Relaxed structures from a DFT study of Ca on Al's site next to Si on Al's site in AlN (P63mc)

They can include metastable forms and reference structures, such as a clean host or a free molecule. Learned potentials proposed many of the starting structures, and made any amorphous part.

A periodic cell (Al148CaN150Si, charge +2, net moment 2 μB), relaxed in r2SCAN:
300
Lattice="15.5355 0 0 -7.7677 13.4541 0 0 0 14.9367" pbc="T T T"
Al 0.003 1.803 -0.001
Al 9.329 1.825 0.008
Al 12.428 1.801 -0.001
Al 3.11 1.863 0.01
Si 6.214 1.857 0.003
Al -1.553 4.481 0
Al 1.543 4.5 0.005
Al 4.65 4.492 0.004
Al 7.797 4.494 0.015
Al 10.887 4.486 0.001
Al 0.01 7.148 0.007
Al 9.308 7.14 0.006
Al -3.106 7.157 0.001
Al 6.211 7.176 0.002
Al -4.711 9.745 0.033
Al -1.514 9.758 0.032
Al 1.567 9.864 -0.001
Al 4.658 9.866 0
Al 7.745 9.855 0.001
Al -6.33 12.58 0.032
Al 0.08 12.586 0.035
Al 3.127 12.569 0.009
Al 6.184 12.566 0.007
N 6.216 1.806 1.79
N 0.007 1.792 1.896
N 3.113 1.8 1.901
N 9.316 1.798 1.896
N 12.427 1.795 1.896
N -1.552 4.485 1.898
N 1.553 4.488 1.901
N 4.663 4.485 1.895
N 7.773 4.487 1.902
N 10.877 4.486 1.898
N -3.107 7.181 1.898
N 0.001 7.176 1.901
N 3.107 7.177 1.896
N 6.215 7.176 1.899
N 9.32 7.173 1.9
N -4.664 9.864 1.907
N -1.552 9.866 1.908
N 1.55 9.873 1.897
N 4.659 9.87 1.898
N 7.767 9.868 1.899
N -6.215 12.556 1.908
N -0.004 12.565 1.905
N 3.105 12.561 1.902
N 6.212 12.559 1.901
N -3.107 12.549 2.097
Al 1.556 0.903 2.503
Al 4.649 0.901 2.515
Al 7.776 0.902 2.493
Al 10.879 0.901 2.495
Al 13.983 0.901 2.492
Al 0 3.59 2.493
Al 3.103 3.597 2.5
Al 6.216 3.613 2.488
Al 9.329 3.595 2.499
Al 12.431 3.589 2.492
Al -1.552 6.276 2.494
Al 1.556 6.28 2.496
Al 4.66 6.285 2.492
Al 7.765 6.284 2.499
Al 10.876 6.278 2.495
Al -3.107 8.965 2.513
Al 0.01 8.963 2.506
Al 3.109 8.97 2.491
Al 6.209 8.97 2.493
Al 9.309 8.963 2.507
Al -1.545 11.652 2.548
Al 1.562 11.659 2.505
Al 4.66 11.66 2.497
Al 7.757 11.657 2.506
Al -4.676 11.651 2.55
N 1.558 0.897 4.398
N 4.671 0.923 4.406
N 7.756 0.904 4.382
N 10.872 0.9 4.389
N 13.982 0.899 4.388
N 0.001 3.588 4.389
N 3.107 3.592 4.392
N 6.216 3.581 4.376
N 9.322 3.589 4.39
N 12.428 3.589 4.389
N -1.554 6.279 4.39
N 1.555 6.28 4.391
N 4.661 6.278 4.387
N 7.766 6.278 4.392
N 10.875 6.279 4.39
N -3.107 8.973 4.405
N 0.001 8.969 4.398
N 3.106 8.971 4.388
N 6.213 8.97 4.389
N 9.319 8.967 4.398
N -4.679 11.651 4.436
N -1.535 11.65 4.433
N 1.553 11.665 4.396
N 4.659 11.662 4.391
N 7.765 11.662 4.398
Al -0.002 1.797 4.982
Al 3.106 1.804 4.993
Al 6.216 1.804 5.007
Al 9.323 1.799 4.98
Al 12.429 1.797 4.981
Al -1.553 4.484 4.981
Al 1.551 4.487 4.983
Al 4.66 4.487 4.98
Al 7.77 4.486 4.98
Al 10.878 4.485 4.983
Al -3.106 7.17 4.984
Al 0.001 7.171 4.984
Al 3.108 7.177 4.981
Al 6.212 7.177 4.982
Al 9.32 7.171 4.985
Al -4.667 9.858 5.006
Al -1.548 9.858 5.006
Al 1.556 9.867 4.986
Al 4.659 9.867 4.981
Al 7.763 9.865 4.986
Al -6.225 12.56 5.004
Al -3.106 12.561 4.969
Al 0.007 12.561 5
Al 3.11 12.561 4.984
Al 6.209 12.561 4.983
N -0.002 1.796 6.879
N 3.108 1.796 6.89
N 6.215 1.797 6.898
N 9.321 1.796 6.876
N 12.427 1.795 6.879
N -1.554 4.484 6.879
N 1.554 4.485 6.881
N 4.663 4.486 6.876
N 7.767 4.484 6.877
N 10.874 4.484 6.88
N -3.107 7.171 6.88
N 0 7.174 6.881
N 3.108 7.176 6.879
N 6.213 7.175 6.88
N 9.32 7.172 6.881
N -4.663 9.864 6.903
N -1.552 9.866 6.903
N 1.555 9.868 6.882
N 4.659 9.867 6.879
N 7.764 9.865 6.881
N -6.218 12.559 6.901
N -3.107 12.56 6.885
N 0.001 12.562 6.897
N 3.107 12.561 6.881
N 6.211 12.56 6.88
Al 1.548 0.905 7.469
Al 4.658 0.896 7.476
Al 7.775 0.904 7.472
Al 10.876 0.9 7.468
Al 13.98 0.9 7.468
Al -0.001 3.589 7.468
Al 3.108 3.594 7.47
Al 6.214 3.598 7.472
Al 9.322 3.59 7.468
Al 12.429 3.588 7.469
Al -1.553 6.275 7.468
Al 1.555 6.278 7.467
Al 4.66 6.28 7.469
Al 7.765 6.278 7.467
Al 10.874 6.276 7.469
Al -3.107 8.959 7.468
Al 0.007 8.964 7.469
Al 3.109 8.968 7.469
Al 6.21 8.968 7.468
Al 9.312 8.963 7.468
Al -4.659 11.664 7.475
Al -1.557 11.665 7.476
Al 1.56 11.659 7.468
Al 4.66 11.66 7.466
Al 7.758 11.658 7.467
N 1.55 0.905 9.367
N 4.659 0.894 9.389
N 7.775 0.904 9.367
N 10.874 0.9 9.371
N 13.981 0.899 9.369
N 0 3.589 9.369
N 3.11 3.593 9.371
N 6.214 3.596 9.368
N 9.321 3.589 9.372
N 12.429 3.588 9.369
N -1.553 6.277 9.368
N 1.556 6.278 9.367
N 4.66 6.277 9.371
N 7.765 6.276 9.368
N 10.874 6.277 9.369
N -3.107 8.959 9.364
N 0.008 8.965 9.367
N 3.108 8.968 9.369
N 6.21 8.968 9.368
N 9.311 8.963 9.365
N -4.658 11.663 9.398
N -1.558 11.666 9.4
N 1.558 11.659 9.368
N 4.658 11.66 9.366
N 7.757 11.656 9.364
Al 6.222 1.805 9.93
Al -4.666 9.844 9.925
Al -1.551 9.847 9.928
Al 7.76 9.863 9.95
Al -6.236 12.566 9.926
Al 0.017 12.568 9.932
Al -0.005 1.799 9.957
Al 3.099 1.803 9.95
Al 9.327 1.8 9.958
Al 12.429 1.796 9.956
Al -1.553 4.483 9.955
Al 1.552 4.487 9.952
Al 4.661 4.489 9.959
Al 7.769 4.488 9.955
Al 10.877 4.484 9.954
Al -3.107 7.165 9.955
Al 0.002 7.169 9.951
Al 3.107 7.175 9.955
Al 6.212 7.176 9.953
Al 9.318 7.168 9.95
Al 1.559 9.864 9.952
Al 4.659 9.866 9.953
Al -3.11 12.565 9.975
Al 3.112 12.56 9.951
Al 6.207 12.56 9.95
N 6.231 1.809 11.822
N -4.668 9.832 11.825
N -1.551 9.838 11.829
N -6.247 12.569 11.825
N 0.022 12.579 11.841
N 0 1.795 11.862
N 3.1 1.803 11.853
N 9.319 1.796 11.87
N 12.427 1.795 11.86
N -1.553 4.483 11.857
N 1.552 4.487 11.853
N 4.669 4.481 11.871
N 7.768 4.483 11.863
N 10.877 4.483 11.856
N -3.107 7.169 11.859
N 0.002 7.168 11.852
N 3.109 7.175 11.858
N 6.214 7.175 11.856
N 9.318 7.163 11.852
N 1.553 9.871 11.857
N 4.659 9.868 11.856
N 7.764 9.865 11.854
N 3.11 12.563 11.853
N 6.204 12.561 11.852
N -3.114 12.561 11.968
Al -4.73 11.622 12.322
Al -1.5 11.626 12.335
Al 1.551 0.901 12.433
Al 7.76 0.916 12.416
Al 10.877 0.899 12.442
Al 13.98 0.899 12.442
Al 4.676 0.976 12.42
Al 0 3.591 12.443
Al 3.099 3.602 12.444
Al 6.224 3.589 12.427
Al 9.328 3.595 12.442
Al 12.431 3.588 12.443
Al -1.551 6.273 12.441
Al 1.556 6.278 12.441
Al 4.662 6.282 12.443
Al 7.763 6.278 12.439
Al 10.874 6.274 12.44
Al 9.305 8.95 12.426
Al -3.109 8.957 12.426
Al 0.011 8.954 12.428
Al 3.11 8.968 12.442
Al 6.208 8.968 12.441
Al 1.57 11.663 12.43
Al 4.658 11.66 12.438
Al 7.745 11.658 12.427
N -5.006 11.456 14.218
N -1.243 11.478 14.23
N 1.59 0.891 14.347
N 10.855 0.903 14.348
N 13.984 0.899 14.347
N 4.757 1.186 14.309
N 0.003 3.589 14.345
N 3.093 3.628 14.343
N 9.327 3.595 14.345
N 12.43 3.588 14.344
N -1.552 6.278 14.346
N 1.558 6.282 14.342
N 4.669 6.27 14.345
N 7.755 6.264 14.343
N 10.873 6.278 14.345
N 0.031 8.937 14.334
N 9.281 8.925 14.333
N -3.11 8.981 14.344
N 3.11 8.969 14.344
N 6.204 8.964 14.343
N 1.579 11.675 14.337
N 4.653 11.661 14.342
N 7.719 11.651 14.334
N 7.666 0.961 14.376
N 6.25 3.535 14.379
Ca -3.138 12.483 14.8
Al 3.111 7.175 14.934

A periodic cell (Al148CaN150Si, charge +1, net moment 1 μB), relaxed in r2SCAN:
300
Lattice="15.5355 0 0 -7.7677 13.4541 0 0 0 14.9367" pbc="T T T"
Al 0.006 1.802 -0.001
Al 9.322 1.815 0.007
Al 12.427 1.8 0
Al 3.115 1.868 0.008
Al -1.552 4.482 0.001
Al 1.543 4.503 0.006
Al 4.652 4.491 0.003
Al 7.799 4.493 0.015
Al 10.888 4.485 0.002
Al 9.311 7.141 0.005
Al -3.098 7.167 0
Al 0.011 7.159 0.005
Al 6.211 7.175 0.003
Al -4.702 9.742 0.029
Al -1.504 9.829 0.002
Al 4.655 9.867 0
Al 7.747 9.855 0.001
Al 0.025 12.539 0.008
Al -6.336 12.576 0.031
Al 3.118 12.565 0.009
Al 6.181 12.565 0.008
N 6.216 1.807 1.789
N 0.008 1.792 1.897
N 3.113 1.801 1.9
N 9.319 1.798 1.898
N 12.429 1.795 1.898
N -1.551 4.483 1.9
N 1.554 4.487 1.904
N 4.664 4.485 1.896
N 7.775 4.488 1.904
N 10.878 4.486 1.9
N -3.106 7.178 1.9
N 0.003 7.172 1.905
N 3.109 7.176 1.898
N 6.216 7.176 1.901
N 9.321 7.173 1.901
N -4.663 9.865 1.906
N -1.549 9.863 1.905
N 1.553 9.871 1.897
N 4.661 9.869 1.9
N 7.768 9.867 1.9
N -6.216 12.555 1.907
N 0 12.563 1.902
N 3.111 12.562 1.905
N 6.214 12.559 1.903
N -3.115 12.553 2.117
Al 1.56 0.901 2.502
Al 4.651 0.894 2.519
Al 7.776 0.893 2.482
Al 10.879 0.899 2.493
Al 13.984 0.9 2.492
Al 0.002 3.589 2.493
Al 3.105 3.596 2.499
Al 6.218 3.608 2.486
Al 9.33 3.592 2.498
Al 12.432 3.589 2.493
Al -1.551 6.278 2.493
Al 1.555 6.281 2.496
Al 4.66 6.285 2.491
Al 7.767 6.283 2.499
Al 10.879 6.279 2.494
Al -3.098 8.97 2.502
Al 0.004 8.967 2.495
Al 3.106 8.972 2.488
Al 6.21 8.97 2.493
Al 9.314 8.965 2.505
Al -1.55 11.655 2.53
Al 1.557 11.661 2.494
Al 4.659 11.66 2.497
Al 7.759 11.656 2.506
Al -4.669 11.653 2.557
N 1.559 0.896 4.399
N 4.671 0.931 4.411
N 7.756 0.906 4.377
N 10.873 0.9 4.389
N 13.983 0.899 4.389
N 0.001 3.588 4.39
N 3.107 3.593 4.393
N 6.217 3.583 4.376
N 9.323 3.59 4.39
N 12.429 3.588 4.39
N -1.553 6.278 4.39
N 1.556 6.279 4.393
N 4.662 6.278 4.388
N 7.766 6.278 4.392
N 10.875 6.278 4.39
N -3.108 8.972 4.401
N 0.003 8.967 4.394
N 3.107 8.97 4.388
N 6.213 8.97 4.39
N 9.319 8.966 4.398
N -4.686 11.647 4.441
N -1.531 11.648 4.427
N 1.556 11.664 4.392
N 4.66 11.661 4.392
N 7.764 11.661 4.399
Al 0 1.796 4.982
Al 3.108 1.804 4.994
Al 6.218 1.803 5.006
Al 9.321 1.797 4.977
Al 12.428 1.796 4.981
Al -1.553 4.485 4.981
Al 1.552 4.488 4.983
Al 4.661 4.487 4.979
Al 7.771 4.485 4.979
Al 10.878 4.485 4.983
Al -3.105 7.173 4.981
Al 0.002 7.174 4.981
Al 3.108 7.177 4.981
Al 6.213 7.177 4.982
Al 9.321 7.171 4.984
Al -4.665 9.858 5.006
Al -1.547 9.861 4.997
Al 1.555 9.868 4.98
Al 4.659 9.867 4.981
Al 7.764 9.865 4.985
Al -6.224 12.558 5.006
Al -3.103 12.559 4.951
Al 0.005 12.559 4.99
Al 3.108 12.56 4.981
Al 6.209 12.56 4.983
N -0.002 1.796 6.879
N 3.107 1.797 6.891
N 6.217 1.798 6.897
N 9.321 1.796 6.875
N 12.428 1.795 6.88
N -1.553 4.484 6.879
N 1.554 4.485 6.882
N 4.663 4.486 6.877
N 7.767 4.484 6.877
N 10.875 4.484 6.881
N -3.107 7.171 6.878
N 0 7.174 6.879
N 3.108 7.176 6.88
N 6.213 7.175 6.881
N 9.32 7.172 6.881
N -4.663 9.862 6.902
N -1.552 9.865 6.894
N 1.555 9.868 6.878
N 4.659 9.867 6.879
N 7.764 9.865 6.881
N -6.219 12.56 6.903
N -3.108 12.561 6.874
N 0.003 12.563 6.889
N 3.106 12.56 6.879
N 6.21 12.56 6.88
Al 1.549 0.905 7.47
Al 4.659 0.892 7.472
Al 7.775 0.9 7.472
Al 10.875 0.899 7.468
Al 13.98 0.899 7.469
Al -0.001 3.59 7.469
Al 3.108 3.593 7.471
Al 6.214 3.596 7.472
Al 9.322 3.588 7.468
Al 12.429 3.588 7.469
Al -1.552 6.277 7.468
Al 1.554 6.28 7.468
Al 4.659 6.28 7.47
Al 7.766 6.278 7.468
Al 10.876 6.277 7.469
Al -3.104 8.961 7.468
Al 0.005 8.967 7.469
Al 3.106 8.97 7.47
Al 6.209 8.969 7.469
Al 9.314 8.964 7.468
Al -4.655 11.664 7.471
Al -1.557 11.665 7.469
Al 1.556 11.66 7.468
Al 4.657 11.661 7.467
Al 7.758 11.658 7.468
N 1.549 0.906 9.366
N 4.659 0.892 9.384
N 7.775 0.902 9.365
N 10.874 0.9 9.37
N 13.981 0.899 9.37
N 0 3.589 9.369
N 3.11 3.593 9.371
N 6.214 3.597 9.367
N 9.321 3.588 9.372
N 12.429 3.588 9.37
N -1.552 6.277 9.368
N 1.555 6.28 9.367
N 4.659 6.278 9.372
N 7.765 6.276 9.368
N 10.875 6.277 9.369
N -3.105 8.959 9.361
N 0.005 8.968 9.365
N 3.105 8.97 9.37
N 6.209 8.968 9.369
N 9.31 8.962 9.364
N -4.657 11.663 9.393
N -1.559 11.666 9.385
N 1.555 11.659 9.367
N 4.656 11.66 9.366
N 7.755 11.656 9.364
Al 6.222 1.801 9.93
Al -4.663 9.844 9.925
Al -1.552 9.856 9.943
Al -6.235 12.565 9.925
Al 0.008 12.563 9.947
Al -0.005 1.799 9.958
Al 3.101 1.801 9.95
Al 9.324 1.796 9.96
Al 12.427 1.795 9.958
Al -1.553 4.485 9.957
Al 1.552 4.489 9.954
Al 4.662 4.488 9.961
Al 7.769 4.486 9.957
Al 10.877 4.484 9.956
Al -3.105 7.169 9.957
Al 0.001 7.174 9.955
Al 3.105 7.177 9.957
Al 6.212 7.176 9.955
Al 9.319 7.168 9.952
Al 1.553 9.867 9.959
Al 4.657 9.867 9.956
Al 7.76 9.863 9.951
Al -3.104 12.561 9.986
Al 3.106 12.559 9.955
Al 6.205 12.559 9.952
N 6.232 1.81 11.819
N -4.669 9.829 11.82
N -1.553 9.845 11.832
N -6.251 12.569 11.82
N 0.016 12.579 11.843
N -0.001 1.795 11.863
N 3.1 1.805 11.851
N 9.318 1.796 11.87
N 12.426 1.795 11.86
N -1.553 4.483 11.857
N 1.552 4.489 11.853
N 4.669 4.481 11.872
N 7.769 4.483 11.863
N 10.877 4.483 11.857
N -3.107 7.169 11.859
N 0.001 7.17 11.853
N 3.108 7.176 11.86
N 6.214 7.175 11.857
N 9.318 7.162 11.853
N 1.551 9.872 11.861
N 4.658 9.868 11.857
N 7.763 9.864 11.855
N 3.108 12.562 11.853
N 6.202 12.561 11.851
N -3.119 12.563 11.955
Al -4.726 11.622 12.317
Al 1.554 0.899 12.432
Al 7.757 0.909 12.423
Al 10.875 0.897 12.445
Al 13.979 0.898 12.444
Al 4.678 0.969 12.42
Al 0.001 3.592 12.444
Al 3.099 3.601 12.445
Al 6.224 3.585 12.43
Al 9.328 3.592 12.445
Al 12.431 3.589 12.444
Al -1.55 6.276 12.445
Al 1.553 6.28 12.446
Al 4.661 6.282 12.446
Al 7.764 6.277 12.442
Al 10.876 6.275 12.443
Al -3.104 8.963 12.433
Al 0.003 8.96 12.446
Al 3.105 8.971 12.446
Al 6.207 8.968 12.444
Al 9.308 8.951 12.428
Al -1.499 11.625 12.432
Al 1.56 11.666 12.448
Al 4.654 11.661 12.442
Al 7.744 11.659 12.428
N -5.034 11.443 14.207
N 1.592 0.89 14.346
N 10.859 0.904 14.349
N 13.986 0.899 14.348
N 4.756 1.209 14.3
N 0.004 3.588 14.347
N 3.091 3.633 14.344
N 9.33 3.594 14.348
N 12.432 3.588 14.345
N -1.55 6.274 14.347
N 1.559 6.278 14.345
N 4.67 6.271 14.347
N 7.756 6.264 14.345
N 10.876 6.277 14.348
N 0.029 8.927 14.344
N 9.281 8.923 14.334
N -3.107 8.975 14.345
N 3.11 8.969 14.346
N 6.204 8.963 14.345
N -1.336 11.533 14.27
N 1.589 11.681 14.348
N 4.656 11.661 14.344
N 7.712 11.65 14.334
N 7.67 0.965 14.376
N 6.254 3.54 14.381
Ca -3.198 12.507 14.822
Si 6.217 1.853 14.935
Al 3.108 7.176 14.935
Al 1.556 9.87 14.931

A periodic cell (Al148CaN150Si), relaxed in r2SCAN:
300
Lattice="15.5355 0 0 -7.7677 13.4541 0 0 0 14.9367" pbc="T T T"
Al 9.318 1.813 0.006
Al 12.426 1.798 0
Al 3.107 1.864 -0.001
Al -1.554 4.48 0.001
Al 1.539 4.501 0.006
Al 4.65 4.491 0.002
Al 7.801 4.497 0.016
Al 10.887 4.486 0.003
Al -3.106 7.176 -0.001
Al 0.007 7.157 0.005
Al 6.215 7.178 0.003
Al 9.312 7.151 0.005
Al 4.659 9.869 0
Al 0.029 12.527 0.001
Al 3.122 12.563 0.009
Al 6.19 12.56 0.007
N 6.214 1.808 1.787
N 0.004 1.792 1.899
N 3.113 1.801 1.898
N 9.316 1.797 1.899
N 12.427 1.795 1.9
N -1.553 4.482 1.901
N 1.552 4.487 1.905
N 4.662 4.485 1.897
N 7.774 4.486 1.907
N 10.877 4.483 1.902
N -3.107 7.174 1.901
N 0.001 7.169 1.906
N 3.107 7.175 1.899
N 6.215 7.174 1.902
N 9.32 7.166 1.906
N -4.666 9.861 1.903
N -1.55 9.863 1.903
N 1.552 9.87 1.898
N 4.659 9.869 1.901
N 7.765 9.865 1.9
N -6.22 12.554 1.903
N 0 12.561 1.9
N 3.109 12.562 1.907
N 6.207 12.56 1.907
N -3.107 12.558 2.175
Al 1.557 0.89 2.488
Al 4.648 0.9 2.532
Al 7.772 0.89 2.478
Al 10.877 0.898 2.493
Al 13.983 0.898 2.49
Al 0 3.586 2.491
Al 3.102 3.593 2.496
Al 6.217 3.608 2.485
Al 9.329 3.591 2.498
Al 12.431 3.588 2.493
Al -1.554 6.278 2.491
Al 1.554 6.28 2.495
Al 4.66 6.284 2.491
Al 7.768 6.284 2.499
Al 10.878 6.279 2.492
Al -3.108 8.974 2.489
Al 0 8.966 2.491
Al 3.105 8.972 2.487
Al 6.213 8.972 2.489
Al 9.319 8.966 2.491
Al -4.674 11.65 2.541
Al -1.547 11.649 2.54
Al 1.556 11.661 2.492
Al 4.66 11.66 2.496
Al 7.763 11.66 2.492
N 1.558 0.897 4.393
N 4.67 0.942 4.42
N 7.755 0.905 4.376
N 10.872 0.9 4.39
N 13.981 0.899 4.39
N 0 3.588 4.391
N 3.105 3.594 4.392
N 6.217 3.584 4.376
N 9.323 3.589 4.391
N 12.428 3.588 4.391
N -1.553 6.276 4.391
N 1.556 6.279 4.393
N 4.661 6.278 4.389
N 7.765 6.277 4.394
N 10.874 6.276 4.391
N -3.107 8.97 4.395
N 0.004 8.964 4.393
N 3.107 8.969 4.388
N 6.211 8.968 4.389
N 9.316 8.963 4.393
N -4.692 11.643 4.437
N -1.522 11.642 4.435
N 1.557 11.664 4.392
N 4.658 11.66 4.394
N 7.76 11.66 4.393
Al -3.107 12.557 4.928
Al 0.001 1.794 4.979
Al 3.104 1.804 4.995
Al 6.218 1.804 5.009
Al 9.319 1.796 4.977
Al 12.428 1.795 4.981
Al -1.553 4.484 4.981
Al 1.551 4.488 4.982
Al 4.66 4.486 4.978
Al 7.77 4.486 4.979
Al 10.878 4.486 4.983
Al -3.107 7.175 4.978
Al 0.001 7.173 4.98
Al 3.107 7.177 4.981
Al 6.213 7.178 4.982
Al 9.321 7.173 4.981
Al -4.667 9.857 4.996
Al -1.548 9.857 4.996
Al 1.553 9.867 4.979
Al 4.659 9.866 4.98
Al 7.766 9.866 4.979
Al -6.225 12.556 4.996
Al 0.007 12.558 4.993
Al 3.108 12.558 4.981
Al 6.211 12.558 4.98
N -0.003 1.796 6.877
N 3.105 1.799 6.891
N 6.219 1.8 6.898
N 9.322 1.796 6.874
N 12.427 1.795 6.88
N -1.554 4.484 6.88
N 1.554 4.485 6.881
N 4.662 4.486 6.876
N 7.767 4.485 6.877
N 10.874 4.483 6.881
N -3.107 7.17 6.876
N 0 7.174 6.879
N 3.108 7.176 6.88
N 6.213 7.176 6.881
N 9.32 7.172 6.879
N -4.663 9.86 6.892
N -1.552 9.862 6.893
N 1.555 9.867 6.878
N 4.659 9.866 6.88
N 7.764 9.865 6.877
N -6.221 12.561 6.893
N -3.107 12.561 6.859
N 0.005 12.564 6.889
N 3.107 12.56 6.88
N 6.211 12.559 6.879
Al 1.549 0.901 7.47
Al 4.658 0.888 7.467
Al 7.775 0.899 7.473
Al 10.875 0.898 7.469
Al 13.981 0.898 7.469
Al -0.001 3.588 7.469
Al 3.108 3.592 7.472
Al 6.214 3.596 7.473
Al 9.322 3.588 7.469
Al 12.429 3.588 7.47
Al -1.554 6.278 7.468
Al 1.553 6.28 7.469
Al 4.66 6.28 7.471
Al 7.767 6.28 7.469
Al 10.875 6.279 7.469
Al -3.107 8.963 7.468
Al 0.003 8.967 7.469
Al 3.107 8.971 7.471
Al 6.213 8.971 7.47
Al 9.316 8.967 7.468
Al -4.654 11.664 7.462
Al -1.561 11.666 7.463
Al 1.556 11.659 7.47
Al 4.66 11.661 7.468
Al 7.762 11.658 7.468
N 1.549 0.904 9.363
N 4.659 0.892 9.377
N 7.776 0.902 9.363
N 10.874 0.9 9.37
N 13.981 0.898 9.369
N 0 3.588 9.369
N 3.11 3.594 9.371
N 6.214 3.598 9.367
N 9.321 3.588 9.372
N 12.429 3.588 9.37
N -1.553 6.277 9.367
N 1.555 6.28 9.367
N 4.66 6.279 9.373
N 7.766 6.278 9.368
N 10.874 6.277 9.368
N -3.107 8.96 9.358
N 0.006 8.967 9.364
N 3.107 8.97 9.371
N 6.212 8.969 9.369
N 9.313 8.965 9.362
N -4.656 11.663 9.374
N -1.559 11.666 9.377
N 1.556 11.659 9.366
N 4.659 11.66 9.366
N 7.76 11.657 9.362
Al 3.101 1.798 9.949
Al 6.22 1.799 9.929
Al -4.662 9.856 9.94
Al -1.555 9.857 9.941
Al -6.223 12.56 9.941
Al 0.005 12.561 9.946
Al -0.002 1.795 9.961
Al 9.323 1.796 9.962
Al 12.429 1.794 9.959
Al -1.553 4.485 9.958
Al 1.552 4.487 9.956
Al 4.661 4.488 9.963
Al 7.77 4.488 9.958
Al 10.877 4.486 9.957
Al -3.106 7.174 9.959
Al 0 7.175 9.957
Al 3.106 7.177 9.959
Al 6.214 7.178 9.958
Al 9.321 7.175 9.956
Al 1.552 9.867 9.961
Al 4.66 9.868 9.959
Al 7.767 9.867 9.959
Al -3.11 12.557 9.995
Al 3.108 12.557 9.957
Al 6.212 12.557 9.957
N 3.098 1.807 11.846
N 6.234 1.814 11.815
N -4.664 9.837 11.823
N -1.553 9.841 11.826
N -6.241 12.568 11.824
N 0.019 12.579 11.839
N -0.001 1.795 11.862
N 9.318 1.796 11.871
N 12.426 1.794 11.861
N -1.553 4.483 11.858
N 1.551 4.489 11.854
N 4.669 4.483 11.873
N 7.77 4.486 11.863
N 10.876 4.483 11.858
N -3.107 7.168 11.858
N 0.001 7.169 11.853
N 3.108 7.176 11.861
N 6.215 7.176 11.859
N 9.319 7.166 11.854
N 1.551 9.871 11.862
N 4.659 9.868 11.859
N 7.766 9.866 11.859
N -3.111 12.567 11.936
N 3.11 12.561 11.854
N 6.206 12.56 11.853
Al 1.556 0.891 12.439
Al 7.753 0.906 12.421
Al 10.875 0.896 12.447
Al 13.981 0.895 12.447
Al 4.676 0.96 12.416
Al 0 3.588 12.447
Al 3.099 3.598 12.447
Al 6.224 3.585 12.431
Al 9.327 3.593 12.447
Al 12.431 3.588 12.446
Al -1.552 6.278 12.448
Al 1.552 6.28 12.448
Al 4.662 6.284 12.448
Al 7.768 6.281 12.446
Al 10.875 6.279 12.447
Al -3.109 8.969 12.44
Al -0.001 8.962 12.449
Al 3.106 8.972 12.449
Al 6.213 8.972 12.449
Al 9.318 8.961 12.449
Al -4.722 11.623 12.427
Al -1.506 11.626 12.432
Al 1.559 11.667 12.449
Al 4.659 11.662 12.447
Al 7.758 11.662 12.449
N -4.928 11.501 14.247
N 1.585 0.892 14.348
N 13.979 0.901 14.35
N 4.753 1.248 14.283
N 0.001 3.585 14.349
N 3.086 3.639 14.345
N 9.329 3.592 14.349
N 12.43 3.586 14.346
N -1.553 6.271 14.35
N 1.557 6.277 14.347
N 4.67 6.272 14.348
N 7.756 6.261 14.347
N 10.874 6.271 14.349
N 0.031 8.919 14.346
N 9.281 8.908 14.346
N -3.11 8.968 14.346
N 3.111 8.968 14.348
N 6.204 8.964 14.348
N -1.31 11.514 14.255
N 1.598 11.68 14.348
N 4.653 11.663 14.347
N 7.7 11.658 14.346
N 10.857 0.904 14.351
N 7.666 0.964 14.375
N 6.259 3.551 14.381
Al 0.01 1.789 14.934
Si 6.213 1.863 14.928
Al 3.107 7.176 14.935
Al -4.713 9.823 14.927
Al -1.512 9.828 14.928
Al 1.553 9.868 14.929
Al 7.76 9.862 14.93
Al -6.272 12.524 14.93
Ca -3.126 12.555 14.875
